Computed values

Carbon at the oxygen position (C(O)) (site 1 of 2) in orthorhombic lanthanum gallate (1 out of 24) was studied in HSE06, where its theoretical maximum gap around the Fermi energy equals 2.426 eV, its theoretical energy separation between the highest filled and lowest empty states equals 2.426 eV and its total spin magnetic moment of the cell equals 2 μB. Experiment gives undoped LaGaO3 (orthorhombic perovskite, Pnma) a band gap of 4.4 eV. Within vdW-DF2, the rhombohedral NaF3 (11-20) surface (space group R-3m) (film thickness 7.4 Å) is found to have a specific surface energy of 0.3 J/m². Within r2SCAN+D3(BJ), an isolated sheet of monoclinic Sb2SSeTe (space group Cm) (N = 2 layers) (remark: doubtful) is found to have an EA of 5.1 eV. Within DD-r2SCANH, palladium at the rhodium position (Pd(Rh)) in orthorhombic AgRhF4 (space group Cmmm) (with 25% palladium) (remark: doubtful) is found to have a theoretical maximum gap around the Fermi energy of 1.103 eV. Within MGGAC, the (100) surface of Pt5Cu4 (space group I4/mmm) (8.1 Å film) is found to have an electron work function of 5.0 eV. Within vdW-DF3-opt1, a thin film exposing the (10-10) face of Ag5Al (~9 Å thick ({11-20} of the parent hexagonal lattice), outermost Ag replaced by Cu) is found to have an electron work function of 4.7 eV. Au substituting for Ir in RuIr2Si2 (space group P-3m1) (1 in 12) was studied in r2SCAN, where its electronic density of states near the Fermi level (within about 0.4 eV) equals 0.412 states/eV per atom. Within r2SCAN+rVV10, silicon at the cobalt position (Si(Co)) in rhombohedral PtCoO2 (space group R-3m) (1 out of 7) is found to have an electronic density of states near the Fermi level (within about 0.4 eV) of 0.398 states/eV per atom. tetragonal YPd6Al (space group P4/mmm) was studied in N12, where its electronic density of states near the Fermi level (within about 0.4 eV) equals 0.655 states/eV per atom. rhombohedral In2Ga2BAs5 (space group R3m) was studied in r2SCAN, where its electronic density of states near the Fermi level (within about 0.2 eV) equals 0.030 states/eV per atom. The (11-20) surface of Fe2Co2Ni (space group R3m) (6.2 Å film) was studied in EAM (force field), where its specific surface energy equals 2.0 J/m². Within HSE06, trigonal NiAuSnSb (space group P3m1) is found to have a theoretical energy gap of 0.0 eV. tetragonal CaTaNO2 (space group I4/mcm) was studied in HSE06, where its lattice parameter a equals 5.464 Å, its unit-cell parameter c equals 8.132 Å, its crystal density equals 7.306 g/cm3, its average distance from each atom to its closest neighbor equals 2.103 Å and its mean interatomic distance between calcium and its 8 nearest neighbouring atoms equals 2.596 Å. Ag3Ga2 (space group R-3) was studied in r2SCAN+SOC (remark: doubtful: it includes the strain energy of another functional's geometry), where its formation energy equals 0.1 eV atom⁻¹. A neutral nickel vacancy (V(Ni)) in rhombohedral La2Ru3Ni (space group R-3m) (24-atom supercell, referenced to the pure elements) was studied in r2SCAN, where its defect formation enthalpy ΔH_f equals 1.4 eV. Within r2SCAN, monoclinic Sc2Cu2Zn3 (space group C2/m) is found to have a minimum distance between any two atoms of 2.478 Å.